First-principles data

elementary step CCHCHCHCO* + * → CCHCHCHC* + O* on Pt(111) by rev-vdW-DF2 (remark: not checked against measurements) → energy change of the surface reaction, each species adsorbed on its own 0.60 eV
amorphous Zn2SiO4, reaction Si-O + CH3OH → Si-OCH3 + H-O of one molecule with one Si-O bond, at one 1.58 Å bond picked for a low transition state, with the attacked Si bonded to 4 O, and the leaving O to 1 Si and 1 Zn at an angle of 136° to the bond by r2SCAN on r2SCAN+rVV10 geometries (remark: the same calculation in r2SCAN+rVV10 missed its lab check on reaction energies; a learned potential made the glass; other bonds change too; the search is unsure in glasses with a metal; the attacked bond doesn't fully break; counted from a lower form of the glass) → net reaction energy E_rxn (reference: molecule in vacuum and empty glass matrix, negative values favorable) 0.38 eV
the reaction Rh(acac)(cod)* + O* → Rh(cyclo[CH2CH2CHCHCH2CHCHCH])(acac)* + OH* on Rh(100), acac: acetylacetonate, cod: 1,5-cyclooctadiene by optB88-vdW//rev-vdW-DF2 (remark: this method puts whole depositions too far uphill) → energy change of the surface reaction, each species adsorbed on its own -0.18 eV
HCHO* → HCO* + H*, Al/Cu-terminated θ-CuAl2(101) by RPBE//rev-vdW-DF2 (remark: not checked against measurements; the surface itself rearranges) → energy change of the surface reaction, each species adsorbed on its own 0.73 eV
IrO(CHD)(ad) → IrO(ad) + CHD(ad) on iridium (100), chd: 1,3-cyclohexadiene by RPBE//rev-vdW-DF2 (remark: this method puts whole depositions too far uphill) → energy change of the surface reaction, each species adsorbed on its own -1.31 eV
dissociation of adsorbed CH3 into adsorbed CH2 and H on the Si/Ti-terminated Ti5Si3(0001) surface by r2SCAN+rVV10//rev-vdW-DF2 (remark: not checked against measurements; run without spin, with rev-vdW-DF2's change with spin added; the program warned about an electronic state) → energy change of the surface reaction, each species adsorbed on its own -0.66 eV
*AlH2(CH3) → *AlH2 + *CH3 on the Al-terminated (10-11) facet of Ni2Al3 by r2SCAN+rVV10//rev-vdW-DF2 (remark: this method puts whole depositions too far uphill) → energy change of the surface reaction, each species adsorbed on its own 0.10 eV
bare GaP(110), etch step (*P)2(*PCl)GaCl → the surface without it + GaCl(g) (GaCl leaving; once the site has reacted with 1 Cl2), 1.25 nm² cell by RPBE//r2SCAN+rVV10 (remark: not checked against measurements; it's only for a move to another site) → reaction energy with the adsorbed products as the final state 1.26 eV